Calculated properties

RPBE//r2SCAN+rVV10 run on clean Ge(001) 2×1, reaction GeH4(g) → GeH3* + H* (dissociative adsorption; GeH3 goes to the Ge atom and H to the Ga atom) at the two atoms of one dimer (bare Ge and bare Ga), 2.56 nm² cell (remark: r2SCAN+rVV10 missed its lab check on barriers; a lower path may exist) finished: activation barrier (from the adsorbed state) = 0.80 eV, transition-state energy (relative to the separated reactants) = 0.92 eV, reverse barrier = 1.41 eV, overall barrier (largest rise from any state to a later one) = 0.92 eV
r2SCAN run on orthorhombic palladium monosilicide (Pnma), native silicon interstitial (Si_i), in an open site, not as a dumbbell, lowest such form found finished: relaxation volume (96-site supercell) = 17.4 Å³, Bader charge of the interstitial Si atom = 0.32 e
r2SCAN+rVV10 run on adsorbate-free Cu(111), O atom (bonded to Ru, and to 3 Cu of the surface; one of 3 alike) of intact adsorbed RuO4, coverage 1.14 per nm² finished: bond length O-Ru = 1.91 Å, shortest bond length O-Cu (to the surface) = 1.98 Å, longest bond length O-Cu (to the surface) = 2.21 Å, height above the adsorbate-free surface's top heavy atom = 1.4 Å
RPBE//r2SCAN+rVV10 run on InF3(01-12), reaction InI* + F* + SiI4(g) → InI2* + SiFI3(g) at a top In atom (originally bonded to 6 F), 1.17 nm² cell (remark: not checked against measurements; a state may be metastable) finished: reaction energy of the ligand's uptake = -0.24 eV
rev-vdW-DF2 run on one Cs atom on free-standing monolayer 1H-TaS2 with two S vacancies, one in each face and as close as they can be, at the transition state for passing through finished: deformation energy of the sheet = 3.18 eV
r2SCAN run on amorphous In-Ga-Zn oxide (In:Ga:Zn = 1:4:1), In atom (neighbours O at 2.05, 2.11, 2.12, 2.15 and 2.28 Å; nearest metal Ga at 3.01 Å; 2.59 Å from the defect) at an O vacancy (charge +1; the missing O was bonded to 3 In and 1 Ga; nearest metals Ga at 1.9 Å, In at 2.3 Å, In at 2.6 Å, In at 2.6 Å and Ga at 3.2 Å) (remark: not checked against measurements; a learned potential made the glass; this method's Ga and In couplings were 30 to 70% too small in two measured radicals; the isotropic part lacks core polarization; this form is never the stable one in HSE06) finished: isotropic ¹¹⁵In hyperfine coupling = 139 MHz, principal ¹¹⁵In hyperfine value (smallest in size) = 135 MHz, principal ¹¹⁵In hyperfine value (middle in size) = 137 MHz, principal ¹¹⁵In hyperfine value (largest in size) = 146 MHz
r2SCAN+rVV10 run on lanthanum and silicon co-doped monoclinic ZrO2 (P21/c) on 6.25% and 3.12% of cation sites respectively, with 1.56% of O sites vacant for charge compensation, stress-free, one quasi-random Zr29La2SiO63 cell (remark: the monoclinic phase is strongly distorted) finished: mean Bader charge of La = 2.15 e, mean Bader charge of Zr = 2.68 e, mean Bader charge of Si = 3.31 e, mean Bader charge of O = -1.35 e
ωB97M-V//ωB97X-D3(BJ) run on the gas-phase ion-pair formation e⁻ + SiCl2Br2 → SiCl2Br⁺ + Br⁻ + e⁻ (remark: not checked against measurements) finished: thermochemical threshold energy at 0 K = 8.30 eV
transition-state theory on RPBE//r2SCAN+rVV10 run on clean Si0.75Ge0.25(001)-2×1, strained to the lattice of Si (−1.0%), reaction PH3(g) → PH2* + H* (dissociative adsorption; PH2 goes to the Si atom and H to the Ge atom) at the two atoms of one dimer (bare Si and bare Ge), 2.36 nm² cell (remark: r2SCAN+rVV10 missed its lab check on barriers; one random arrangement of the alloy) finished: log10 of the rate of crossing the barrier in s⁻¹ (from the gas at 1 Torr, per free site, 400 °C) = 0.4, log10 of the rate of crossing the barrier in s⁻¹ (from the gas at 1 Torr, per free site, 600 °C) = 0.9, log10 of the rate of crossing the barrier in s⁻¹ (from the gas at 1 Torr, per free site, 800 °C) = 1.2, log10 of the rate of crossing the barrier in s⁻¹ (from the gas at 1 Torr, per free site, 1000 °C) = 1.5, log10 of the rate constant of crossing the barrier in s⁻¹ (from the adsorbed state, 400 °C) = 6.6, log10 of the rate constant of crossing the barrier in s⁻¹ (from the adsorbed state, 600 °C) = 8.0
LC-ωPBE-D3(BJ)/SMD//B3LYP-D4 run on aqueous cleavage of the Si-O bond of SiF2-O in the ring SiF2O(SiH2O)4 (a cluster model of SiO2) by HF with H3O⁺, 3 further explicit waters, etchant at 1 mol/L, its parts already together, associative path (remark: this method missed its lab check; the change with temperature is unreliable) finished: log10 of the Eyring rate per bond in s⁻¹ (80 °C, 1 mol/L of preassociated etchant) = 2.7
r2SCAN molecular dynamics run on C (Fd-3m), recoiling C atom, bonded to 4 C, 184-atom cell at 0 K, kicked along [-1 -0.32 -0.49], 54° from pointing at a bonded neighbour, on a line that passes 0.4 Å from the C atom 2.9 Å ahead finished: greatest kinetic energy of any other atom (after a recoil of 39.1 eV) = 10.8 eV, greatest kinetic energy of any other atom (after a recoil of 42.8 eV) = 13.7 eV
r2SCAN run on amorphous Ga-Zn-O with Ga:Zn = 1:1, Ga atom (bonded to 4 O; 4.00 Å from the defect) at an O vacancy (charge 0; the missing O was bonded to 1 Ga and 3 Zn; nearest metals Zn at 1.5 Å, Ga at 1.7 Å, Zn at 1.8 Å, Zn at 2.5 Å and Ga at 3.3 Å) (remark: not checked against measurements; a learned potential made the glass; with the core hole its sign may differ) finished: initial-state Ga 1s binding-energy shift (relative to its element's mean in the defect-free film) = 0.01 eV, initial-state Ga 1s binding-energy shift (relative to the same atom without the defect) = -0.12 eV
transition-state theory on optB88-vdW//r2SCAN+rVV10 run on clean tungsten (110) surface, reaction BuCN → C5H8N* + H* (by C-H scission; BuCN = pentanenitrile), 1.13 nm² cell, gas at 10 Pa (remark: r2SCAN+rVV10 missed its lab check on sticking probabilities; assumes that the H is carried off) finished: log10 of the net rate per site in s⁻¹, ignoring competing reactions (150 °C) = 3.7, log10 of the net rate per site in s⁻¹, ignoring competing reactions (250 °C) = 4.4, log10 of the net rate per site in s⁻¹, ignoring competing reactions (350 °C) = 4.4, log10 of the net rate per site in s⁻¹, ignoring competing reactions (450 °C) = 4.3
HSE06 + Boltzmann transport with a constant mean free path run on rhombohedral MgIr3Si7 (R-3c), r2SCAN structure (remark: the same calculation in r2SCAN missed its lab check) finished: ordinary weak-field Hall coefficient at 295 K (negative if electron-like) (field along a) = 6.36 ×10⁻¹⁰ m³/C, ordinary weak-field Hall coefficient at 295 K (negative if electron-like) (field along c) = 9.45 ×10⁻¹⁰ m³/C, ordinary weak-field Hall coefficient at 295 K (negative if electron-like) (averaged over directions) = 7.39 ×10⁻¹⁰ m³/C
r2SCAN run on amorphous oxide with a metal composition of In:Ga:Zn = 4:2:3, Zn atom (bonded to 5 O; 3.26 Å from the defect) at interstitial H (charge +1; as a hydroxyl; nearest metals Ga at 2.5 Å, In at 2.5 Å, In at 2.6 Å, Ga at 2.7 Å and In at 2.8 Å) (remark: not checked against measurements; a learned potential made the glass; without the cell's charged background, about 0.2 eV higher per unit of positive charge; with the core hole its sign may differ) finished: initial-state Zn 1s binding-energy shift (relative to its element's mean in the defect-free film) = -0.67 eV, initial-state Zn 1s binding-energy shift (relative to the same atom without the defect) = 0.20 eV
r2SCAN run on amorphous In-Ga-Zn oxide (In:Ga:Zn = 2:1:1), O atom (bonded to 1 In, 1 Ga and 1 Zn; 2.67 Å from the defect) at interstitial H (charge -1; as a hydroxyl; nearest metals Ga at 2.4 Å, In at 2.7 Å, In at 2.9 Å, Zn at 2.9 Å and In at 3.1 Å) (remark: such values missed their lab check; a learned potential made the glass; the structure isn't a minimum in HSE06; it may ionize in a larger cell; metals trap two of the electrons, and in HSE06 such forms are almost never as stable as charge +1; includes a lasting rearrangement of the glass) finished: quadrupole coupling C_Q of ¹⁷O = 5.61 MHz, field-gradient asymmetry η = 0.20